ordered NiBr1.5Cl0.5 in P1 by rVV10 → NiCl2–NiBr2 mixing energy (P21/c endmembers as reference) 2.039 meV per atom